Simulation summary

With ωB97X-D3(BJ), we obtain for gaseous MgH(NH2) (name: amidohydridomagnesium) a Mg-H distance (center to ligand) of 1.697 Å, a Mg-N distance of 1.892 Å and a H-Mg-N angle of 180 degrees.
With r2SCAN+rVV10, we obtain for HfO2:Ca (3.12 cat%) in the monoclinic P21/c phase with compensating V_O on 1.56% of sites (on a (001) polar-phase template at +2% epitaxial strain, in its own energetically favored orientation, one Hf31CaO63 quasirandom configuration) a density of 9.884 g/cm³ and an effective polar phonon frequency of 344 cm-1.
With HSE06, we obtain for an As interstitial in hexagonal GeO2 (remark: a lower state may be missing; the host's gap may be too narrow; this method missed its lab check) a transition level above valence band (+3/+1) of 2.76 eV, a transition level below conduction band (+3/+1) of 3.10 eV, a transition level above valence band (+1/-1) of 4.32 eV and a transition level below conduction band (+1/-1) of 1.53 eV.
Calculations on the reaction [C2H3O2]* + WCl5 → Cl* + [C2H3O2]WCl4 at a full inhibitor layer of acetic acid (bound by AcOH + OH* → C2H3O2* + H2O; 3.4 per nm²) on amorphous SiO2 surface with an OH density of 4.1 nm⁻² (A = 1.45 nm², P = 10 Pa) with transition-state theory on HSE06-D3(BJ)//r2SCAN+rVV10 (remark: not checked against measurements; an unconfirmed saddle; one patch of a glass that a learned potential made; the slab has a lower form; with estimated vibrations) yield a Arrhenius activation energy of the reaction from the adsorbed state (400 °C) of 1.89 eV, a log10 of the rate constant of the reaction from the adsorbed state in s⁻¹ (400 °C) of -0.9, a log10 of the reverse rate constant in s⁻¹ (400 °C) of 0.9 and a log10 of the reaction probability per collision (400 °C) of -9.2.